DFT results

- AlN(0001) surface terminated by NH2 on three quarters of the top Al and by NH3 on the remaining quarter, reaction Ru(cymene)(chd) → Ru(cymene)* + chd (Ru(cymene)(chd) = (1,3-cyclohexadiene)(p-cymene)ruthenium), 1.00 nm² of surface per supercell: rev-vdW-DF2//r2SCAN+rVV10 (remark: not checked against measurements; crowded by its periodic images; the polar slab has an unscreened field) reaction energy (from the separated reactants to the separated products) 1.93 eV
- methylated amorphous SiO2 (a model of SiOCH), with 2.8 Si-CH3 and 1.4 OH per nm², reaction OH* + BuCCH → C6H9* + H2O (BuCCH = 1-hexyne), 1.45 nm² cell: ωB97M-V//r2SCAN+rVV10 (remark: not checked against measurements; one patch of a glass that a learned potential made; the slab may have a lower form) reaction energy (from the separated reactants to the adsorbed products) 0.05 eV, reaction energy (from the separated reactants to the separated products) 0.27 eV, desorption energy of the gaseous product 0.22 eV